Computed values

Calculations on Ti3Ni12Ga (P-6m2) with r2SCAN yield a d_NN(Ni–Ni) of 2.43 Å, a d_NN(Ni–Ga) of 2.51 Å and a d_NN(Ti–Ni) of 2.52 Å.
With r2SCAN, we obtain for Sc4CoGe8 (#25) an intraband plasma frequency of 3.74 eV, a v_F,rms of 4.74 ×10⁵ m/s, a resistivity–mean free path product (ρλ) of 17.7 ×10⁻¹⁶ Ω m², a minimum plasma frequency of 2.18 eV, a largest intraband plasma frequency of 4.57 eV and a best-axis ρλ of 11.9 ×10⁻¹⁶ Ω m².